{"compound": "Nb1 P2", "space_group": "Cmc21", "system": "treated as non-magnetic", "method": "r²SCAN", "crystallographic density Dx [g cm⁻³]": 5.28, "energy of cohesion [eV atom⁻¹]": 5.11, "DOS at EF [per eV per atom]": 0.57, "experiment": "Nb1 P2 (C2/m): density 5.392 g/cm³ (X-ray)"}
{"compound": "La2 Li1 Mg1", "space_group": "Fm-3m", "method": "r²SCAN", "mean atomic volume [Å^3/atom]": 31.3}